First-principles data

r2SCAN+rVV10 run on hydrogen-terminated germanium (111) with one Ge-H bond per top-layer atom, etch step (*Ge)2GeBr2 + HBr(g) → (*Ge)GeBr3 + *GeH (HBr breaking the Ge-Ge back bond; once the site has reacted with 1 HBr), 1.25 nm² cell finished: length of the newly formed Ge–Br bond in the product = 2.36 Å, length of the newly formed Ge–H bond in the product = 1.53 Å